{"compound": "InP", "system": "Ti interstitial (Tiᵢ), chemical potentials referenced to the elemental phases", "method": "HSE06", "remark": "a lower state may be missing; a hybrid suits this metal reservoir poorly; not checked against measurements", "formation energy with Fermi level in mid gap [eV]": 0.74, "most stable charge with Fermi level in mid gap [e]": 2, "formation energy with Fermi level at valence band top (charge +4) [eV]": -1.21, "formation energy with Fermi level at valence band top (charge +3) [eV]": -1.08, "formation energy with Fermi level at valence band top (charge +2) [eV]": -0.67, "formation energy with Fermi level at valence band top (charge +1) [eV]": 0.54}
{"compound": "rhombohedral AlF₃", "system": "Mo interstitial (Moᵢ), chemical potentials referenced to the elemental phases", "method": "rev-vdW-DF2 with HSE06 band edges", "remark": "a lower state may be missing; an unsure finite-size correction; not checked against measurements", "formation energy with Fermi level in mid gap [eV]": 6.20, "most stable charge with Fermi level in mid gap [e]": 2}
{"compound": "α-Ga2O3", "space_group": "R-3c", "system": "Cr on Ga's site, with the pure elements as reservoirs", "method": "HSE06", "remark": "a hybrid suits this metal reservoir poorly; not checked against measurements", "formation energy with Fermi level in mid gap [eV]": -1.05, "most stable charge with Fermi level in mid gap [e]": 0.00, "formation energy with Fermi level at valence band top (charge +3) [eV]": -3.56, "formation energy with Fermi level at valence band top (charge +2) [eV]": -3.22, "formation energy with Fermi level at valence band top (charge +1) [eV]": -2.50, "formation energy with Fermi level at valence band top (charge 0) [eV]": -1.05}
{"compound": "rutile MgF2", "space_group": "P42/mnm", "system": "interstitial H, with the pure elements as reservoirs", "method": "rev-vdW-DF2 with HSE06 band edges", "remark": "not checked against measurements", "formation energy with Fermi level in mid gap [eV]": 1.05, "most stable charge with Fermi level in mid gap [e]": 1}
{"compound": "In3AlAs4", "space_group": "P-43m", "system": "interstitial P, an ordered alloy, with the pure elements as reservoirs", "method": "r2SCAN+rVV10 with HSE06 band edges", "remark": "a lower state may be missing; not checked against measurements", "formation energy with Fermi level in mid gap [eV]": 2.50, "most stable charge with Fermi level in mid gap [e]": 1}
{"compound": "hexagonal GeO₂", "system": "P substitutional on Ge (P_Ge), chemical potentials referenced to the elemental phases", "method": "r2SCAN with HSE06 band edges", "remark": "not checked against measurements", "formation energy with Fermi level in mid gap [eV]": -2.44, "most stable charge with Fermi level in mid gap [e]": 1}
{"compound": "rutile TiO₂", "space_group": "P4₂/mnm", "system": "Cr interstitial (Crᵢ), chemical potentials referenced to the elemental phases", "method": "r2SCAN with HSE06 band edges", "remark": "a lower state may be missing; not checked against measurements", "formation energy with Fermi level in mid gap [eV]": -3.56, "most stable charge with Fermi level in mid gap [e]": 3}
{"compound": "Si", "system": "substitutional Fe impurity (Fe_Si), chemical potentials referenced to the elemental phases", "method": "HSE06", "remark": "a hybrid suits this metal reservoir poorly; not checked against measurements", "formation energy with Fermi level in mid gap [eV]": 2.56, "most stable charge with Fermi level in mid gap [e]": 0.00, "formation energy with Fermi level at valence band top (charge 0) [eV]": 2.56, "formation energy with Fermi level at valence band top (charge -1) [eV]": 3.30}
{"compound": "tetragonal TiBaO₃", "system": "K substitutional on Ba (K_Ba), chemical potentials referenced to the elemental phases", "method": "r2SCAN with HSE06 band edges", "remark": "the perfect host is probably unstable at 0 K; not checked against measurements", "formation energy with Fermi level in mid gap [eV]": 3.54, "most stable charge with Fermi level in mid gap [e]": -1}
{"compound": "4H-SiC", "space_group": "P63mc", "system": "interstitial Al, with the pure elements as reservoirs", "method": "rev-vdW-DF2 with HSE06 band edges", "remark": "a lower state may be missing; an unsure finite-size correction; not checked against measurements", "formation energy with Fermi level in mid gap [eV]": 6.19, "most stable charge with Fermi level in mid gap [e]": 3}
{"compound": "bixbyite In2O3", "space_group": "Ia-3", "system": "Mo on In's site, on the 24d site with 6 O neighbours at a mean 2.19 Å, with the pure elements as reservoirs", "method": "r2SCAN with HSE06 band edges", "remark": "a lower state may be missing; not checked against measurements", "formation energy with Fermi level in mid gap [eV]": -2.99, "most stable charge with Fermi level in mid gap [e]": 3}
{"compound": "3R-MoS2", "space_group": "R3m", "system": "Nb on Mo's site, with the pure elements as reservoirs", "method": "r2SCAN+rVV10 with HSE06 band edges", "remark": "not checked against measurements", "formation energy with Fermi level in mid gap [eV]": -1.21, "most stable charge with Fermi level in mid gap [e]": -1}
{"compound": "HfZrO4", "space_group": "P21", "system": "Zn on Hf's site, an ordered alloy, with the pure elements as reservoirs", "method": "HSE06", "remark": "a hybrid suits this metal reservoir poorly; not checked against measurements", "formation energy with Fermi level in mid gap [eV]": 7.21, "most stable charge with Fermi level in mid gap [e]": -2, "formation energy with Fermi level at valence band top (charge 0) [eV]": 10.14, "formation energy with Fermi level at valence band top (charge -2) [eV]": 12.95}
{"compound": "CuAu-ordered Ga₀.₅Al₀.₅As", "space_group": "P4̄m2", "system": "Na substitutional on Al (Na_Al), ordered compound, μ_i set to the pure elements", "method": "HSE06", "remark": "not checked against measurements", "formation energy with Fermi level in mid gap [eV]": 2.66, "most stable charge with Fermi level in mid gap [e]": -2, "formation energy with Fermi level at valence band top (charge 0) [eV]": 3.40, "formation energy with Fermi level at valence band top (charge -1) [eV]": 3.82, "formation energy with Fermi level at valence band top (charge -2) [eV]": 4.51}
{"compound": "ZnO", "system": "P interstitial (Pᵢ), chemical potentials referenced to the elemental phases", "method": "r2SCAN with HSE06 band edges", "remark": "a lower state may be missing; an unsure finite-size correction; the guest may have taken a host atom's site; not checked against measurements", "formation energy with Fermi level in mid gap [eV]": -0.41, "most stable charge with Fermi level in mid gap [e]": 5}
{"compound": "alpha-Al₂O₃", "space_group": "R3̄c", "system": "La substitutional on Al (La_Al), chemical potentials referenced to the elemental phases", "method": "rev-vdW-DF2 with HSE06 band edges", "remark": "not converged with the cell's size; not checked against measurements", "formation energy with Fermi level in mid gap [eV]": 3.55, "most stable charge with Fermi level in mid gap [e]": 0.00}
{"compound": "1T-HfS₂", "space_group": "P3̄m1", "system": "Ga substitutional on Hf (Ga_Hf), chemical potentials referenced to the elemental phases", "method": "r2SCAN+rVV10 with HSE06 band edges", "remark": "not checked against measurements", "formation energy with Fermi level in mid gap [eV]": 4.40, "most stable charge with Fermi level in mid gap [e]": -1}
{"compound": "ordered Ga₀.₁₂₅Al₀.₈₇₅N", "space_group": "Cm", "system": "Mg interstitial (Mgᵢ), ordered compound, μ_i set to the pure elements", "method": "HSE06", "remark": "a lower state may be missing; not checked against measurements", "formation energy with Fermi level in mid gap [eV]": 4.27, "most stable charge with Fermi level in mid gap [e]": 2, "formation energy with Fermi level at valence band top (charge +2) [eV]": -0.96, "formation energy with Fermi level at valence band top (charge 0) [eV]": 7.69}
{"compound": "alpha-SnO", "space_group": "P4/nmm", "system": "Rh substitutional on Sn (Rh_Sn), chemical potentials referenced to the elemental phases", "method": "HSE06", "remark": "an unsure finite-size correction; a hybrid suits this metal reservoir poorly; not checked against measurements", "formation energy with Fermi level in mid gap [eV]": 1.99, "most stable charge with Fermi level in mid gap [e]": -1, "formation energy with Fermi level at valence band top (charge 0) [eV]": 2.10, "formation energy with Fermi level at valence band top (charge -1) [eV]": 2.16}
{"compound": "cubic Y2O3", "space_group": "Ia-3", "system": "interstitial F, with the pure elements as reservoirs", "method": "r2SCAN with HSE06 band edges", "remark": "a lower state may be missing; not checked against measurements", "formation energy with Fermi level in mid gap [eV]": -3.68, "most stable charge with Fermi level in mid gap [e]": -1}
{"compound": "trigonal Te", "space_group": "P3121", "system": "interstitial Ni, with the pure elements as reservoirs", "method": "HSE06", "remark": "an unsure finite-size correction; a lower state may be missing; a hybrid suits this metal reservoir poorly; not checked against measurements", "formation energy with Fermi level in mid gap [eV]": 0.36, "most stable charge with Fermi level in mid gap [e]": 1, "formation energy with Fermi level at valence band top (charge +1) [eV]": 0.00, "formation energy with Fermi level at valence band top (charge 0) [eV]": 0.49}
{"compound": "cubic Dy₂O₃", "system": "Cl substitutional on O (Cl_O), chemical potentials referenced to the elemental phases", "method": "r2SCAN with HSE06 band edges", "remark": "the guest's 4f shell is frozen; not checked against measurements", "formation energy with Fermi level in mid gap [eV]": 2.59, "most stable charge with Fermi level in mid gap [e]": 1}
{"compound": "Ta3N5", "space_group": "Cmcm", "system": "Cl on N's site, on the 8f site with 3 Ta neighbours at a mean 2.01 Å, with the pure elements as reservoirs", "method": "rev-vdW-DF2 with HSE06 band edges", "remark": "not converged with the cell's size; not checked against measurements", "formation energy with Fermi level in mid gap [eV]": -0.29, "most stable charge with Fermi level in mid gap [e]": 2}
{"compound": "AlSb", "system": "P substitutional on Sb (P_Sb), chemical potentials referenced to the elemental phases", "method": "HSE06", "remark": "not checked against measurements", "formation energy with Fermi level in mid gap [eV]": -0.50, "most stable charge with Fermi level in mid gap [e]": 0.00, "formation energy with Fermi level at valence band top (charge 0) [eV]": -0.50}
{"compound": "AlAs", "system": "Sb substitutional on Al (Sb_Al), chemical potentials referenced to the elemental phases", "method": "rev-vdW-DF2 with HSE06 band edges", "remark": "not checked against measurements", "formation energy with Fermi level in mid gap [eV]": 2.58, "most stable charge with Fermi level in mid gap [e]": 1}
{"compound": "h-BN", "space_group": "P6₃/mmc", "system": "Cl interstitial (Clᵢ), chemical potentials referenced to the elemental phases", "method": "rev-vdW-DF2 with HSE06 band edges", "remark": "a lower state may be missing; not converged with the cell's size; not checked against measurements", "formation energy with Fermi level in mid gap [eV]": 2.08, "most stable charge with Fermi level in mid gap [e]": -1}
{"compound": "B-Nb2O5", "space_group": "C2/c", "system": "Al on Nb's site, with the pure elements as reservoirs", "method": "r2SCAN with HSE06 band edges", "remark": "not checked against measurements", "formation energy with Fermi level in mid gap [eV]": 2.79, "most stable charge with Fermi level in mid gap [e]": -2}
{"compound": "ordered Ge₀.₂₅Si₀.₇₅", "space_group": "P4̄m2", "system": "Sb substitutional on Ge (Sb_Ge), ordered compound, μ_i set to the pure elements", "method": "rev-vdW-DF2 with HSE06 band edges", "remark": "not checked against measurements", "formation energy with Fermi level in mid gap [eV]": 0.80, "most stable charge with Fermi level in mid gap [e]": 1}
{"compound": "cristobalite-like GeSe2", "space_group": "I-42d", "system": "interstitial F, with the pure elements as reservoirs", "method": "r2SCAN+rVV10 with HSE06 band edges", "remark": "a lower state may be missing; not checked against measurements", "formation energy with Fermi level in mid gap [eV]": -1.84, "most stable charge with Fermi level in mid gap [e]": -1}
{"compound": "ZrSiO₄", "space_group": "I4₁/amd", "system": "H substitutional on O (H_O), chemical potentials referenced to the elemental phases", "method": "rev-vdW-DF2 with HSE06 band edges", "remark": "not checked against measurements", "formation energy with Fermi level in mid gap [eV]": 4.54, "most stable charge with Fermi level in mid gap [e]": 1}
{"compound": "α-GeTe", "system": "Ir substitutional on Ge (Ir_Ge), chemical potentials referenced to the elemental phases", "method": "HSE06", "remark": "a hybrid suits this metal reservoir poorly; not checked against measurements", "formation energy with Fermi level in mid gap [eV]": 0.56, "most stable charge with Fermi level in mid gap [e]": -3, "formation energy with Fermi level at valence band top (charge +1) [eV]": 0.36, "formation energy with Fermi level at valence band top (charge -3) [eV]": 1.66}
{"compound": "trigonal NbLiO₃", "system": "Zr substitutional on Nb (Zr_Nb), chemical potentials referenced to the elemental phases", "method": "rev-vdW-DF2 with HSE06 band edges", "remark": "not checked against measurements", "formation energy with Fermi level in mid gap [eV]": -0.55, "most stable charge with Fermi level in mid gap [e]": -1}